* ilmenite-type CdSnO₃: DD-RSH-CAM calculated band gap 3.62 eV [experiment: band gap 3.07 eV (ilmenite)]
* tetragonal Ba₃V₂O₆ [I4/mmm]: r²SCAN ρ 6.008 g cm⁻³, mean nearest-neighbor separation 2.177 Å, cell length a 3.953 Å, lattice constant c 21.57 Å, average nearest-neighbor distance at the 5-coordinate V site 1.979 Å
* tetragonal FeV₂InN [P4/mmm], spins parallel: PBEsol+SOC largest single-site spin moment (m_max) 1.751 Bohr magnetons, magnitude of the largest atomic orbital magnetic moment 0.081 Bohr magnetons
* hexagonal MnS [P6₃mc], on the lattice of MgS: HSE12s net magnetization 2.50 μB/atom
* K2LiAs [Cmcm]: PBEsol frequency of the lowest Γ-point optical mode (negative values denote imaginary frequencies) 69.48 cm^-1
* rhombohedral MgGa₂HfO₆ [R3], +3% uniaxial strain along [0001]: PBEsol strain energy 6.176 meV atom⁻¹, uniaxial stress σ (positive in tension) 6.492 GPa
* monoclinic In₃S₄ [C2/m]: MS0 calculated band gap 0.00 eV
* monoclinic ZrNbIr₁₀ [C2/m]: PBEsol electronic DOS in a window of about ±0.4 eV centered on the Fermi energy 0.759 states/eV per atom, G_VRH 200.9 GPa, aggregate Young's modulus Y (VRH) 502.3 GPa, ν_VRH 0.250, polycrystalline longitudinal elastic wave velocity vl 5.508 km/s, transverse wave speed cT in a polycrystalline solid 3.180 km/s
* tetragonal Cs₂SrCdSb₂ [P-4m2]: AK13 calculated band gap 1.64 eV
* monoclinic Ge₄SSe₃ [Pm], +2% uniaxial strain along [010]: r2SCAN+rVV10 cell length a 4.435 Å, length of lattice vector b 3.830 Å, lattice constant c 10.88 Å, ρ 5.030 g cm⁻³, mean nearest-neighbor separation 2.508 Å, shortest Se–X distance (X in the first shell) 2.549 Å
* cubic Rb₃TaTe₄ [I-43m]: optB86b-vdW me* 0.80 m_0
* tetragonal CdPb₄S₅ [I4/mmm]: PBEsol directionally averaged hole effective mass (harmonic mean) 0.200 m_0
* trigonal ZrNbC [P-3m1], at 10 GPa: LDA electronic DOS in a window of about ±0.4 eV centered on the Fermi energy 0.727 states/eV per atom
* Fe5Co2Ni [I4/mmm]: PET-OMat-S (machine-learned potential) frequency of the lowest Γ-point optical mode (negative values denote imaginary frequencies) 87.80 cm^-1
* rhombohedral WPtNi₂Al₄ [R3m], +2.25% uniaxial strain along [11-20]: HSE06 calculated band gap 0.00 eV
* cubic Hg₄P₆N₁₂O [I-43m]: BEEF-vdW calculated Eg^dir 1.094 eV
* BaCu2TiS4 [I222]: sX-LDA calculated Eg^dir 1.880 eV, directionally averaged hole effective mass (harmonic mean) 0.529 m_0
* beta-Be₃N₂: rSCAN directionally averaged hole effective mass (harmonic mean) 0.787 m_0
* Ti3S3Se2Te [P3m1]: rev-vdW-DF2 electronic DOS in a window of about ±0.2 eV centered on the Fermi energy 0.704 states/eV per atom
* MgHf2N [R-3m], started as C2/m: r²SCAN electronic DOS in a window of about ±0.2 eV centered on the Fermi energy 0.508 states/eV per atom, Fermi-surface average of vF 3.913 10⁵ m/s, total energy with respect to the R-3m structure 0.00 meV atom⁻¹
* orthorhombic YNi₂B₂ [Fddd], +2% uniaxial strain along [001], other dimensions held: r2SCAN+SOC electronic DOS in a window of about ±0.2 eV centered on the Fermi energy 0.551 states/eV per atom
* monoclinic Li₂Sn₃PbTe₆ [C2/m]: TASK electronic DOS in a window of about ±0.4 eV centered on the Fermi energy 0.348 states/eV per atom
* monoclinic Gd₆GeTe₃Se₂ [C2/m]: PBEsol (remark: not the ground state) frequency of the lowest Γ-point optical mode (negative values denote imaginary frequencies) 60.98 cm^-1
* orthorhombic TaNb₅P₆ [Amm2], -1% biaxial strain in the (100) plane: r²SCAN mean atomic volume 15.7 A^3/atom